Calculated properties

When a neutral Co vacancy in MoCoP (Pnma) (24-atom cell, from the pure elements) is calculated with DFT (PBEsol), the ΔE_f is 1.60 eV.
When a neutral V vacancy in Ca2VIr3 (P63/mmc) (36-atom cell, from the pure elements) is calculated with optB88-vdW (remark: doubtful: it includes the strain energy of another functional's geometry), the ΔE_f is 2.75 eV.